DFT (LDA) gives rutile SnO2 (P42/mnm) a bulk elastic modulus of 195 GPa. In experiments on it, the bulk modulus is 205 GPa. DFT-PBE gives BaSrCl4 (#123) (1 + 1 superlattice) a bulk elastic modulus of 32 GPa.